compound, case, method, remark, "Mo 3d5/2 binding energy (referenced to the Fermi level, calibrated to one measured line) [eV]", Mo 3d5/2 CLS relative to the substrate component [eV], initial-state term of ΔE_B(Mo 3d5/2) relative to the substrate line [eV], final-state contribution to the Mo 3d5/2 core-level shift relative to the substrate peak [eV]
Mo(110) with half a monolayer of O adsorbed at three-fold hollows in a (2×1) pattern, "surface Mo atom (bonded to 2 O and 10 Mo, and to O and N of the adsorbate; 0.9 Å below the adsorbate-free surface's top heavy atom) beside intact adsorbed N2O, 0.89 nm⁻² coverage", r2SCAN ΔSCF on r2SCAN+rVV10 geometries, "at best metastable, as a reacted form is lower", 228.57, 0.68, 0.82, -0.14